{"formula": "InSb3Te6", "case": "two-dimensional (2D) nanosheet", "xc": "DFT (r2SCAN)", "remark": "doubtful", "CBM depth below vacuum [eV]": 4.6}
{"formula": "ordered GeS0.5Se0.5", "sg": "#11", "case": "two-dimensional (2D) nanosheet, 2-layer-thick film", "xc": "HSE06@PBE", "CBM depth below vacuum [eV]": 3.3}
{"formula": "geikielite (MgTiO3)", "sg": "#148", "case": "(0001)-oriented surface, slab thickness = 4.6 Å", "xc": "HSEsol", "CBM depth below vacuum [eV]": 1.0}
{"formula": "CsGeBr2Cl", "sg": "Cm", "case": "(010) surface, 4.0 Å film", "xc": "PBE+D3(BJ)", "CBM depth below vacuum [eV]": 2.6}
{"formula": "(11-20)-oriented MgSiN2 surface", "sg": "#166", "case": "slab thickness = 5.7 Å", "xc": "r²SCAN+rVV10", "CBM depth below vacuum [eV]": 2.2}
{"formula": "ordered GaTe0.5Se0.5", "sg": "#186", "case": "two-dimensional (2D) nanosheet, 3-layer-thick film", "xc": "r²SCAN+D3(BJ)", "remark": "doubtful", "CBM depth below vacuum [eV]": 3.6}
{"formula": "low cristobalite (SiO2)", "case": "(001)-oriented surface, slab thickness = 8.5 Å", "xc": "r²SCAN+rVV10", "CBM depth below vacuum [eV]": 3.9, "experimental value": "SiO2 (amorphous): electron affinity = 0.9 eV (298 K)"}
{"formula": "(100)-oriented PbFBr surface", "sg": "#129", "case": "slab thickness = 8.3 Å", "xc": "DFT-PBEsol", "CBM depth below vacuum [eV]": 3.2}